1. OH-terminated amorphous InGaZnO4 (6.9 OH nm⁻²), band of the O-H stretch of weakly hydrogen-bonded OH bonded to Ga and In (one mode per cell) at the reacting site after the step O-H* + O-Si(SiCl3)Cl2* → (O)2Si(SiCl3)Cl* + HCl (earlier: Si2Cl6 binds at O-H and loses Cl as HCl; SiCl3 = trichlorosilyl), in-plane cell area of 1.2 nm²: rev-vdW-DF2 (remark: such values missed their lab check in r2SCAN+rVV10; one small patch, and a learned potential made the glass; the product may have lower forms) harmonic normal-mode frequency 3577 cm-1
2. reaction 7 AlH3(N(CH3)3)(g) + 4 Ti(CH3)Cl3(g) → Al3Ti(s) + 3 TiCl4(g) + 4 AlH2(CH3)(g) + 7 N(CH3)3(g) + 13/2 H2(g): optB88-vdW//rev-vdW-DF2 (remark: this method missed its lab check, putting depositions too far uphill) E_elec(products) − E_elec(reactants) 3.10 eV, reaction free energy ΔG(T = 200 °C, pi = 1 bar for each gas) -3.26 eV, reaction free energy ΔG(T = 300 °C, pi = 1 bar for each gas) -4.47 eV, reaction free energy ΔG(T = 400 °C, pi = 1 bar for each gas) -5.68 eV